Si(001)-(2×1):H surface, apart from the reacting sites, reaction Cl* + H* → HCl(g) (recombinative desorption) at the two atoms of one dimer (Si-Cl and Ge-H), 2.36 nm² supercell | ωB97M-V//r2SCAN+rVV10 (remark: r2SCAN+rVV10 missed its lab check on barriers; no saddle was found) | activation barrier: 2.80 eV